Computed values

Formula  Symmetry  Case  Functional  Remark  Result
C  Fd-3m  Ru on C's site, charge -1, spin 1/2, about C3v symmetry, nucleus: C with 4 C at 1.49 to 1.55 Å, 2.7 Å from the atom with the most spin, mean of 3 alike  r2SCAN on HSE06 geometries  in a test radical the isotropic part was over 25% off the all-electron value  isotropic ¹³C hyperfine coupling a 12.4 MHz; axial ¹³C hyperfine coupling b (A∥ = a + 2b) 1.22 MHz
4H-silicon carbide  P6₃mc  Ag_Si center, 4H polytype, charge +1, spin 1, on the hexagonal site of Si, about C1 symmetry, nucleus: C with 3 Si at 1.85 to 1.89 Å and 1 Ag at 2.12 Å, 3.51 Å from the atom with the most spin  HSE06  -  isotropic ¹³C hyperfine coupling a 14.1 MHz; axial ¹³C hyperfine coupling b (A∥ = a + 2b) 13.7 MHz; net spin on the atom (in its Voronoi cell) 0.297 electrons; net s spin on the atom (in its PAW sphere) 0.009 electrons; net p spin on the atom (in its PAW sphere) 0.159 electrons